Q: What does HSE06 give for B on Si's site next to Mg on Si's site in 4H-SiC (P63mc) (4H polytype, charge -1, spin 1, on the quasi-cubic site of Si and the quasi-cubic site of Si, about C1 symmetry) (remark: such values missed their lab check; the ground state is unsure; not corrected for spin contamination)?
A: The spin-spin contribution to the zero-field splitting D is -2167 MHz and the magnitude of the transverse zero-field splitting from dipolar spin-spin coupling alone is 593 MHz.